First-principles data

We ran GGA-PBE on Co₂KSe₂ [I4/mmm, tetragonal] (external pressure of 1.5 GPa) and found that its volume per atom is 19.5 Å³/atom.
We ran GGA-PBE on ScAuGe [F-43m] and found that its calculated E_gap is 0.28 eV.